## tetragonal Mg2Cr8Ir4Pd9Ag(001) (P4/mmm, No. 123)
DFT-r2SCAN results
adsorption energy of intact CO2 (r²SCAN): -0.18 eV

## rhombohedral IrSiTe3 (R-3, No. 148), H_i defect
r²SCAN+rVV10, against HSE06's band edges results
remark: relaxed again to a c axis 7% longer than its try's
position of the defect's donor level below E_CBM: 0.92 eV
acceptor CTL w.r.t. VBM: 0.55 eV
trap depth of the deepest defect level, relative to the nearest band edge: 0.55 eV
formation energy of H_i⁺ at the VBM: 1.16 eV

## MoSiO5 (P4/n)
r²SCAN+U+rVV10 results
shear modulus G: 51 GPa
modulus of elasticity: 116 GPa

## MgGeWN4 (R3)
DFT-r2SCAN results
mean atomic volume: 14.1 Å3/atom

## monoclinic Nb10O23 (C2/m, No. 12)
DFT-r2SCAN results
mean atomic volume: 13.8 Å3/atom

## ThAu2InAl (P4/nmm)
DFT-r2SCAN results
shear modulus G: 38 GPa
modulus of elasticity: 103 GPa

## Li3Pd2H3 (Pmmm)
DFT-r2SCAN results
magnetic moment per atom: 0.00 Bohr magnetons per atom

## monoclinic Mg2Sc3Hf3N8 (C2/m, No. 12)
DFT-r2SCAN results
magnetic moment per atom: 0.00 Bohr magnetons per atom

## tetragonal TaNi12Ge3 (P4/mmm, No. 123)
DFT-r2SCAN results
K_0: 219 GPa

## tetragonal YBi12Cu6O14Se6(001) (P4mm, No. 99)
DFT-r2SCAN results
remark: on the Cu side of (001), next to Cu
energy barrier for dissociating gaseous CO2 on the surface (r²SCAN): 0.72 eV
E_a(CO2* dissociation, r2SCAN): 0.84 eV
CO2 dissociation TS energy (r2SCAN): 0.72 eV
r2SCAN final-state (FS) energy of CO2 split into neighbouring adsorbates: 0.32 eV

## tetragonal YHf2Ir2 (I4/mmm, No. 139)
DFT-r2SCAN results
density: 12.74 g/cm3
energy above the convex hull of competing phases: 38 meV/atom
cohesive energy (E_coh): 7.11 eV per atom
density of states at the Fermi level: 0.74 per eV per atom

## monoclinic Ba2Sr2SnTe5 (C2, No. 5)
DFT-HSE06 results
calculated band gap E_g: 2.31 eV